{"compound": "monoclinic Sb3O4Cl", "space_group": "P2/c", "method": "r2SCAN", "3p orbital population per Cl atom (occupied states)": 5.6, "VBM-referenced center of mass of the occupied Cl 3p partial DOS [eV]": -1.85}
{"compound": "monoclinic Pt4Mg7Ba3", "space_group": "C2/m", "method": "r2SCAN", "5p orbital population per Ba atom (occupied states)": 6.0, "EF-referenced center of mass of the occupied Ba 5p partial DOS [eV]": -13.69, "5d orbital population per Pt atom (occupied states)": 9.5, "EF-referenced center of mass of the occupied Pt 5d partial DOS [eV]": -3.07}
{"compound": "TbNiSb2", "space_group": "P4/nmm", "method": "r2SCAN", "5d orbital population per Tb atom (occupied states)": 2.3, "EF-referenced center of mass of the occupied Tb 5d partial DOS [eV]": -2.84, "3d orbital population per Ni atom (occupied states)": 9.0, "EF-referenced center of mass of the occupied Ni 3d partial DOS [eV]": -1.82, "5s orbital population per Sb atom (occupied states)": 1.6, "EF-referenced center of mass of the occupied Sb 5s partial DOS [eV]": -9.76}
{"compound": "tetragonal RuCrCaP2", "space_group": "I-4m2", "method": "r2SCAN", "3d orbital population per Cr atom (occupied states)": 5.3, "EF-referenced center of mass of the occupied Cr 3d partial DOS [eV]": -2.41, "4d orbital population per Ru atom (occupied states)": 7.5, "EF-referenced center of mass of the occupied Ru 4d partial DOS [eV]": -3.03, "3p orbital population per P atom (occupied states)": 3.8, "EF-referenced center of mass of the occupied P 3p partial DOS [eV]": -4.77}
{"compound": "Sr4ScMoO8", "space_group": "P2/m", "method": "r2SCAN+U", "3d orbital population per Sc atom (occupied states)": 1.3, "VBM-referenced center of mass of the occupied Sc 3d partial DOS [eV]": -3.79, "4d orbital population per Mo atom (occupied states)": 3.5, "VBM-referenced center of mass of the occupied Mo 4d partial DOS [eV]": -5.13, "2p orbital population per O atom (occupied states)": 5.1, "VBM-referenced center of mass of the occupied O 2p partial DOS [eV]": -3.18}
{"compound": "C14H14Cl2FeN3O3", "space_group": "P-1", "method": "r2SCAN+rVV10", "2p orbital population per C atom (occupied states)": 2.7, "VBM-referenced center of mass of the occupied C 2p partial DOS [eV]": -5.03, "2p orbital population per O atom (occupied states)": 4.7, "VBM-referenced center of mass of the occupied O 2p partial DOS [eV]": -3.55, "3p orbital population per Cl atom (occupied states)": 5.6, "VBM-referenced center of mass of the occupied Cl 3p partial DOS [eV]": -1.64}
{"compound": "monoclinic CrCoLa2O6", "space_group": "P2_1/c", "method": "r2SCAN+U", "3d orbital population per Cr atom (occupied states)": 4.1, "VBM-referenced center of mass of the occupied Cr 3d partial DOS [eV]": -2.40, "2p orbital population per O atom (occupied states)": 4.9, "VBM-referenced center of mass of the occupied O 2p partial DOS [eV]": -3.16}
{"compound": "KPbGeBr5", "space_group": "C2/c", "method": "r2SCAN+rVV10", "3p orbital population per K atom (occupied states)": 6.0, "VBM-referenced center of mass of the occupied K 3p partial DOS [eV]": -12.65, "6s orbital population per Pb atom (occupied states)": 2.0, "VBM-referenced center of mass of the occupied Pb 6s partial DOS [eV]": -6.69, "6p orbital population per Pb atom (occupied states)": 1.4, "4s orbital population per Ge atom (occupied states)": 1.9}
{"compound": "La2Ir3PtSn4", "space_group": "P-4m2", "method": "r2SCAN", "5d orbital population per Pt atom (occupied states)": 9.0, "EF-referenced center of mass of the occupied Pt 5d partial DOS [eV]": -3.57, "5s orbital population per Sn atom (occupied states)": 1.3, "EF-referenced center of mass of the occupied Sn 5s partial DOS [eV]": -8.05, "5p orbital population per Sn atom (occupied states)": 2.6, "EF-referenced center of mass of the occupied Sn 5p partial DOS [eV]": -3.47}
{"compound": "monoclinic ErCuTe2O6Cl", "space_group": "P2_1/c", "method": "r2SCAN+U", "5d orbital population per Er atom (occupied states)": 1.1, "VBM-referenced center of mass of the occupied Er 5d partial DOS [eV]": -3.45, "3d orbital population per Cu atom (occupied states)": 9.2, "VBM-referenced center of mass of the occupied Cu 3d partial DOS [eV]": -3.31, "5s orbital population per Te atom (occupied states)": 1.4, "VBM-referenced center of mass of the occupied Te 5s partial DOS [eV]": -8.26}
{"compound": "monoclinic lithium magnesium alanate", "space_group": "P2_1/c", "method": "r2SCAN", "3p orbital population per Al atom (occupied states)": 1.7, "VBM-referenced center of mass of the occupied Al 3p partial DOS [eV]": -1.22, "1s orbital population per H atom (occupied states)": 1.3, "VBM-referenced center of mass of the occupied H 1s partial DOS [eV]": -1.67}
{"compound": "BaCu2Sb2", "space_group": "P4/nmm", "method": "r2SCAN", "5p orbital population per Ba atom (occupied states)": 6.0, "EF-referenced center of mass of the occupied Ba 5p partial DOS [eV]": -13.56, "3d orbital population per Cu atom (occupied states)": 9.8, "EF-referenced center of mass of the occupied Cu 3d partial DOS [eV]": -2.95, "5s orbital population per Sb atom (occupied states)": 1.8, "EF-referenced center of mass of the occupied Sb 5s partial DOS [eV]": -9.40}